compound; case; method; lowest In–F WBI; max Wiberg BO for In–F bonds; In–O(water) Wiberg bond order
[InF5(H2O)]²⁻ dianion in the aqueous phase; six-coordinate octahedral, total spin 0; ωB97M-V/SMD//B3LYP-D4 with no outer waters; 0.39; 0.40; 0.21